Simulation summary

According to transition-state theory on r2SCAN+rVV10, butylphosphonic acid adsorbed on Si(100)-(2×1) with two H per dimer, one on each dimer atom (lateral cell area 1.18 nm², under 10 Pa of gas) (remark: not checked against measurements) has a log10 θ_eq of the intact molecule at 250 °C, neglecting reactions of -8.8. According to transition-state theory on rev-vdW-DF2//r2SCAN+rVV10, MoCl5 adsorbed on a full inhibitor layer of butylphosphonic acid (bound by BuPO3H2 + OH* → PC4H10O3* + H2O; 3.3 per nm²), less one molecule per cell, on a-HfO2 with a surface OH coverage of 6.7 per nm² (lateral cell area 1.19 nm², under 10 Pa of gas) (remark: not checked against measurements; one patch of a glass that a learned potential made; with estimated vibrations) has a log10 θ_eq of the intact molecule at 400 °C, neglecting reactions of -6.6. According to transition-state theory on r2SCAN+rVV10, HfCl4 adsorbed on a full inhibitor layer of aniline (bound by aniline → C6H6N* + ½ H2; 1.9 per nm²) on bare Ru(0001) slab (lateral cell area 1.57 nm², under 10 Pa of gas) (remark: not checked against measurements; with estimated vibrations) has a log10 θ_eq of the intact molecule at 250 °C, neglecting reactions of 0.0. At the transition-state theory on r2SCAN+rVV10 level, tetrakis(dimethylamido)hafnium adsorbed on amorphous Si3N4 with 4.3 F and 4.3 NH per nm² (1.16 nm² cell, gas at 10 Pa) (remark: not checked against measurements; one patch of a glass that a learned potential made; the slab has a lower form) shows a log10 θ_eq of the intact molecule at 250 °C, neglecting reactions of -5.9. According to transition-state theory on rev-vdW-DF2//r2SCAN+rVV10, bis(ethylcyclopentadienyl)ruthenium adsorbed on a full inhibitor layer of N,N-dimethylaniline (bound by PhNMe2 → C8H10N* + ½ H2; 2.2 per nm²) on pristine TiN(100) (lateral cell area 1.78 nm², under 10 Pa of gas) (remark: not checked against measurements; its electronic state is in doubt; with estimated vibrations) has a log10 θ_eq of the intact molecule at 250 °C, neglecting reactions of -8.6. According to transition-state theory on r2SCAN+rVV10, thiophene adsorbed on methylated amorphous SiO2 (a model of SiOCH), with 2.8 Si-CH3 and 1.4 OH per nm² (1.45 nm² cell, gas at 10 Pa) (remark: not checked against measurements; one patch of a glass that a learned potential made; the slab may have a lower form) has a log10 θ_eq of the intact molecule at 250 °C, neglecting reactions of -7.2. According to transition-state theory on rev-vdW-DF2//r2SCAN+rVV10, HfCl4 adsorbed on a full inhibitor layer of methanesulfonic acid (bound by MeSO3H → CH3SO3* + ½ H2; 6.1 per nm²), less one molecule per cell, on bare W(110) slab (lateral cell area 1.48 nm², under 10 Pa of gas) (remark: not checked against measurements; with estimated vibrations) has a log10 θ_eq of the intact molecule at 250 °C, neglecting reactions of -4.3. According to transition-state theory on rev-vdW-DF2//r2SCAN+rVV10, tetrakis(dimethylamido)hafnium adsorbed on a full inhibitor layer of aniline (bound by aniline + OH* → C6H6N* + H2O; 3.6 per nm²), less one molecule per cell, on native cobalt oxide, modelled as wurtzite CoO(0001) with 5.7 bridging OH/nm² (lateral cell area 1.40 nm², under 10 Pa of gas) (remark: not checked against measurements; this method nearly closes the oxide's gap; with estimated vibrations) has a log10 θ_eq of the intact molecule at 250 °C, neglecting reactions of -7.6.